MnScRbCl₆ [P312] by HSE06 hybrid DFT -> largest local spin magnetic moment μ_spin 4.628 μ_B
Al₅AsSb₄ [I-4] by M06-HF -> computed bandgap 5.52 eV
NiMoZrSi₃ [Amm2] by DFT (PBEsol) (remark: without LO-TO splitting) -> maximum zone-center phonon frequency (no LO-TO splitting) 389 1/cm
InCsBr₂ [R-3m] by HSE06 hybrid DFT -> computed bandgap 3.31 eV
Zn₄Cd₂S₂TeSe₃ [C2] by r2SCAN meta-GGA -> softest optical mode frequency at q = 0 (negative if unstable) 52.87 1/cm, mean high-frequency relative permittivity 6.416, zero-frequency electronic refractive index (directional average) 2.533
TlRuSr₂O₆ [Fm-3m] by r2SCAN meta-GGA (remark: not the ground state) -> largest local spin magnetic moment μ_spin 1.794 μ_B
NiCoLaP₂ [I-4m2], biaxial ε∥ = +2%, (001) plane by HSE06 hybrid DFT -> electronic density of states near the Fermi level (within about 0.2 eV) 0.335 states/eV per atom, degree of spin polarisation around EF -5.54 %, largest local spin magnetic moment μ_spin 1.800 μ_B, energy relative to the unstrained structure 6.886 meV per atom, ⟨σ∥⟩ (tension positive) 3.312 GPa
Cr₂WTi [Fm-3m] by LAK -> electronic density of states near the Fermi level (within about 0.2 eV) 1.095 states/eV per atom, avg. Fermi velocity vF 3.937 10⁵ m/s